Simulation summary

According to DFT-r2SCAN, a neutral Ge vacancy (site 2 of 5) in SiGe5N8 (space group Pm) (28-atom cell, from the pure elements) (remark: doubtful: it includes the strain energy of another functional's geometry) has a formation enthalpy of 9.2 eV.

According to DFT (LDA), AsGa3PSb(11-20) surface (space group P3m1) (4.1 Å film) has a calculated band-gap energy of 1.4 eV.

At the DFT-PBE level, CoO4Sb(100) surface (space group I-4m2) (5.9 Å film) (remark: doubtful) shows a spin polarisation of the electronic states near the Fermi level of -63.29 % and a maximum local spin moment of 2.315 μB.

At the DFT (LDA) level, N substituting for O (site 3 of 3) in Ta2O5 (space group Cmmm) (1 in 20) shows a total magnetic moment per cell of 1.001 μB and a maximum local spin moment of 0.432 μB.

At the DFT (LDA) level, CdMgTe2(11-20) surface (space group P3m1) (4.6 Å film) shows a conduction band minimum below the vacuum level of 3.2 eV.

According to PET-MAD-S 1.6+D3(BJ) (machine-learned potential), F3Lu (space group P-3c1) has a V/N of 11 A^3/atom.

According to DFT (LDA), CuH2 (space group P42/mnm) has a formation energy of 0.1 eV/atom.

According to DFT-PBEsol, beta-B2Mo(11-20) surface (space group R-3m) (7.5 Å film) has an E_vac − E_F of 4.8 eV.

At the DFT-PBE level, the (010) surface of TiRuO4 (space group Cmmm) (10.0 Å film) shows an E_vac − E_F of 5.7 eV.

According to PET-OMat-S (machine-learned potential), Al5As2Ga2InP6 (space group P1) has a longitudinal wave speed c_L in a polycrystal of 6.149 km s⁻¹, a polycrystalline transverse sound velocity of 3.501 km s⁻¹ and a Debye temperature from elastic constants of 412.6 K.

At the rev-vdW-DF2 level, a neutral Ge vacancy in GeSb2STe3 (space group R3m) (28-atom cell) shows an average outward relaxation of the first-neighbor shell around the defect of -0.149 Å and a maximum change in position of a host atom of 0.197 Å.

According to DFT-PBEsol, As6Ga5In (space group P31m) (remark: without LO-TO splitting) has a highest Γ-point phonon frequency of 268 cm-1.

According to DFT-PBEsol, MoSi6W2 (space group C222) has a formation energy of -0.4 eV/atom.

According to DFT-r2SCAN, α-quartz O2Si(0001) surface (7.3 Å film) has a mean NN distance of 1.577 Å, a height difference between the highest and lowest nuclei in the film of 6.481 Å and a minimum distance between any two atoms of 1.513 Å.

According to DFT-PBEsol, I2KNa (space group R-3m) has a m_h* (harmonic average over directions) of 0.893 m0, a Hill shear modulus of 7.38 GPa, a Young's modulus E in the Hill approximation of 18.96 GPa, an elastic modulus C11 of 23.01 GPa and an elastic modulus C12 of 8.77 GPa.

According to PBE+D3(BJ), a neutral Sn monovacancy (VSn) in Se4SnTi (space group P-3m1) (24-atom cell) has an average outward relaxation of the first-neighbor shell around the defect of -0.087 Å and a maximum change in position of a host atom of 0.095 Å.

According to DFT-HSE06, a sheet of NiSn3O4 (remark: doubtful) has an E_vac − E_VBM of 5.8 eV.

At the PET-OMat-S (machine-learned potential) level, AgCrS2(11-20) surface (space group R3m) (3.5 Å film) shows a surface energy per unit area of 0.4 J m-2.

At the PET-MAD-S 1.6 (machine-learned potential) level, GeSeSnTe (space group R3m) shows a V/N of 28 A^3/atom.

According to revTPSS, zinc blende BN(110) surface (9.0 Å film) has an E_vac − E_VBM of 6.6 eV.

According to DFT-r2SCAN, Ge3Pt6Si (space group C2/m) (remark: doubtful: it includes the strain energy of another functional's geometry) has a formation energy of -0.5 eV/atom.

At the DFT-r2SCAN level, a neutral In monovacancy (VIn) (site 2 of 2) in AlAs6Ga3In2 (space group Cm) (36-atom cell, from the pure elements) (remark: doubtful) shows a formation enthalpy of 3.3 eV.

According to DFT-PBEsol, a slab model of the (100) surface of TaW (about 11 Å thick, with Mo for the outermost Ta) has a near-Fermi-level density of states (DOS, window half-width ≈ 0.2 eV) of 1.224 states/eV per atom.

According to MACE-MPA-0 (machine-learned potential), B on the N site (BN) (site 1 of 2) in C2Hf5N3 (space group C2/m) (1 in 9) has a substitutional energy of 2.8 eV.